DFT results

Calculations on a full inhibitor layer of phenol (bound by phenol + OH* → C6H5O* + H2O) on amorphous SiO2 with 4.1 OH per nm² (1.45 nm² cell, 4.1 molecules per nm²) with r2SCAN+rVV10 (remark: one patch of a glass that a learned potential made; the slab has a lower form; this layer may not form) yield a mean oxygen-silicon bond length to the surface of 1.62 Å, a mean Q$_{Bader}$ of a molecule's largest adsorbed fragment of -0.83 e and a change in the cell's dipole moment from the uninhibited surface (positive if its positive end points outward) of 0.44 e Å.
With r2SCAN+rVV10, we obtain for a full inhibitor layer of benzoic acid (bound by PhCOOH + NH2* → C7H5O2* + NH3) on a-Si$_3$N$_4$ slab terminated by NH$_2$ (4.3 nm⁻²) and NH (4.3 nm⁻²) (surface cell area 1.16 nm², 4.3 molecules nm⁻²) (remark: one patch of a glass that a learned potential made; the slab has a lower form) a mean oxygen-silicon bond length to the surface of 1.67 Å, a mean Q$_{Bader}$ of a molecule's largest adsorbed fragment of -0.86 e and a change in the cell's dipole moment from the uninhibited surface (positive if its positive end points outward) of -0.08 e Å.